r2SCAN predicts that a (001)-oriented surface of MnGaGe (manganese gallium germanide) (space group P4/nmm) (terminated by Ga over Ge) has a surface energy of 1.09 J/m².
r2SCAN gives a (10$\bar{1}$0)-oriented surface of IrSb (iridium antimonide) (space group P6$_3$/mmc) (terminated by Sb over 2 Ir) a surface energy of 0.97 J/m².
r2SCAN gives Be$_2$SeS (102) (space group I$\bar{4}$2d) (terminated by Be$_2$SeS over Be$_2$SeS) a surface energy of 0.62 J/m².
r2SCAN predicts that La$_5$O$_2$NS$_4$ (010) (space group C2/m) (terminated by La$_5$O$_2$NS$_4$ over La$_5$O$_2$NS$_4$) has a surface energy of 0.95 J/m².
r2SCAN predicts that the (110) surface of TmTl (space group Pm-3m) (ending in TmTl over TmTl) has a surface energy of 0.82 J/m².
r2SCAN gives a (100)-oriented surface of TbPtAl intermetallic (space group Pnma) (terminated by Tb over Al) a surface energy of 1.46 J/m².
r2SCAN gives NbCuO$_3$F (001) (space group P$\bar{1}$) (terminated by O over O and Cu) a surface energy of 0.90 J/m².
r2SCAN predicts that the (110) surface of Fe3Co (space group Cmcm) (ending in 2 Fe over FeCo) has a surface energy of 2.79 J/m².
r2SCAN+U gives a (10$\bar{2}$)-oriented surface of CaWF$_5$ (calcium tungsten fluoride) (space group C2/c) (terminated by F over CaWF$_3$) a surface energy of 0.59 J/m².
r2SCAN+U gives a (10$\bar{4}$)-oriented surface of V(CO$_3$)$_2$ (vanadium(IV) carbonate) (space group P2$_1$/c) (terminated by O over O and O) a surface energy of 0.41 J/m².
r2SCAN predicts that a (10$\bar{2}$)-oriented surface of Y$_4$C$_7$ (yttrium carbide) (space group P2$_1$/c) (terminated by C over YC, C and Y) has a surface energy of 0.92 J/m².
r2SCAN gives a (001)-oriented surface of CdGeN$_2$ (cadmium germanium nitride) (space group I$\bar{4}$2d) (terminated by half a layer of N over CdGe) a surface energy of 2.48 J/m².
r2SCAN predicts that a (11$\bar{2}$0)-oriented surface of Sc$_2$Al intermetallic (space group P6$_3$/mmc) (terminated by Sc$_2$Al over Sc$_2$Al) has a surface energy of 1.28 J/m².
r2SCAN+rVV10 predicts that a (10$\bar{1}$1)-oriented surface of BaPdTe (barium palladium telluride) (space group P6$_3$/mmc) (terminated by half a layer of Ba over Pd) has a surface energy of 0.80 J/m².
r2SCAN+U gives cubic rubidium trichloromanganate (211) (terminated by half a layer of Cl over RbMnCl) a surface energy of 0.26 J/m².
r2SCAN predicts that a (14$\bar{5}$0)-oriented surface of BaGeF$_6$ (barium fluorogermanate) (space group R$\bar{3}$) (terminated by F (out of BaGeF$_2$) over half a layer of F, half a layer of F, BaGeF (out of BaGeF$_2$) and 2 F) has a surface energy of 0.36 J/m².
r2SCAN+rVV10 predicts that Al$_4$P$_6$S$_{18}$ (001) (space group C2) (terminated by 9 S over 3 P) has a surface energy of 0.14 J/m².
r2SCAN gives cubic Laves phase Ir$_2$Ho (100) (terminated by half a layer of Ho over 2 Ir) a surface energy of 2.15 J/m².
r2SCAN predicts that B2 RuSc (111) (terminated by half a layer of Ru over Sc) has a surface energy of 2.15 J/m².
r2SCAN+rVV10 predicts that In$_2$Ba$_4$Te$_2$S$_5$ (101) (space group P4/mbm) (terminated by Ba over Te) has a surface energy of 0.73 J/m².
r2SCAN gives the (001) surface of Ce2CrN3 (space group Immm) (ending in N over Ce) a surface energy of 1.40 J/m².
r2SCAN predicts that the (001) surface of BaRhN (space group P42/mmc) (ending in half a plane of Ba over RhN) has a surface energy of 0.92 J/m².
r2SCAN predicts that the (001) surface of FeAl3Si2 (space group Pbcn) (ending in half a plane of Al over Al and Si) has a surface energy of 1.45 J/m².
r2SCAN gives CrYO$_4$F (110) (space group C2/m) (terminated by half a layer of O over half a layer of O and Cr) a surface energy of 0.68 J/m².